First-principles data

Compound & Space group & Case & Method & Remark & Result \\
\hline
1T-tin(IV) selenide & - & - & PBE+D3(BJ) & without LO-TO splitting & highest optical phonon frequency at Γ 240 1/cm \\
tetragonal AgLi3H8N4 & #82 & (001) plane strained biaxially by +1.5% & PBEsol & - & calculated direct gap E_g,dir 2.074 eV \\